DFT results

a-InGaZnO4 obtained at a quenching rate of 270 K ps⁻¹, In atom (with a share of the trapped electrons; neighbours O at 2.11, 2.15, 2.17 and 2.18 Å; nearest metal Ga at 3.03 Å; 1.98 Å from the defect) at an O vacancy (charge 0; the missing O was bonded to 2 In and 1 Ga; nearest metals Ga at 1.7 Å, In at 2.0 Å, In at 2.5 Å, Zn at 2.9 Å and In at 3.0 Å); HSE06 on r²SCAN geometries (remark: such values missed their lab check, which had only other elements; a learned potential made the glass); C_Q (e²qQ/h) of ¹¹⁵In: -129 MHz; EFG tensor asymmetry: 0.47